DFT results

| Crystal | Symmetry | System | Theory | Remark | Result |
|---|---|---|---|---|---|
| CCo₄Fe₂Zn₂ | I4/mmm, tetragonal | - | r²SCAN with spin–orbit coupling | - | magnetocrystalline anisotropy constant 0.21 MJ/m³; MAE 0.021 meV per magnetic atom; μ₀H_K 0.44 T; magnetic hardness parameter 0.43; theoretical (BH)_max 260 kJ/m³ |
| TiCrSi | P4/nmm | - | r²SCAN with spin–orbit coupling | - | magnetocrystalline anisotropy constant 0.047 MJ/m³; MAE 0.013 meV per magnetic atom |
| tetragonal cadmium diphosphide | - | free holes | HSE06 with spin–orbit coupling | - | maximum PF/τ at room temperature 18 ×10¹⁰ W/(m K² s); maximum PF/τ at 600 K 34 ×10¹⁰ W/(m K² s); maximum PF/τ at 900 K 40 ×10¹⁰ W/(m K² s) |
| monoclinic HfO2 | P21/c | Ba on Hf's site next to C on O's site | HSE06 | Ba_Hf–C_O(-2) is lower with its parts further apart | total magnetic moment in charge state -2 0 μB |